## SrGa4(100) surface in I4/mmm, tetragonal, 8.8-Å-thick slab
PBE+D3(BJ) results
remark: doubtful: it includes the strain energy of another functional's geometry
surface energy: 0.90 J/m²

## CoPtNi in Imm2, orthorhombic
GGA-PBE results
volume: 12.6 Å³ per atom

## MoCoSi in F-43m, cubic, lead atom occupying a molybdenum lattice site, 1 out of 8
PET-OMat-S (machine-learned potential) results
substitution energy: 1.25 eV

## CuPt-ordered Ga2PAs(11-20) surface in R3m, rhombohedral, 6.0-Å-thick slab
HSE06@PBE results
theoretical smallest direct gap: 1.257 eV
experiment: GaP0.5As0.5 (alloy, F-43m): smallest direct gap 2.04 eV (polycrystal, 1e+17 carriers per cm³, 300 K, electroreflectance)

## L12 PtNi3(111) surface, 6.3-Å-thick slab
GGA-PBE results
net moment: 0.69 μB per atom

## PtPI in P3m1, trigonal, 2D form, N = 2 layers
PBE+D3(BJ) results
mean distance to the nearest neighbour: 2.551 Å
mean spacing of the layers: 5.401 Å

## CdMg4Te5 in Cm, monoclinic
PET-OMat-S (machine-learned potential) results
volume: 34.9 Å³ per atom

## L12 ScIn3(111) surface, 10.3-Å-thick slab
GGA-PBE results
remark: doubtful
density of states within about 0.2 eV of the Fermi level: 0.548 states/eV per atom

## In3P2As in P3m1, trigonal, neutral vacant indium site (next to 3 As and 1 P), 24 atoms per supercell, pure elements as reference
PET-OMat-S (machine-learned potential) results
defect formation energy: 3.29 eV

## C40 NbSi2 in P6422, (0001) surface, 8.8 Å film
GGA-PBEsol results
work function: 4.06 eV
experiment: NbSi2 (P6222): work function 4.19 eV (298 K)

## Pd2Ni2SiGe3 in Pm
optB88-vdW results
density of states within about 0.4 eV of the Fermi level: 0.339 states/eV per atom

## CsCl-type ScCu
GGA-PBEsol results
density of states within about 0.4 eV of the Fermi level: 0.830 states/eV per atom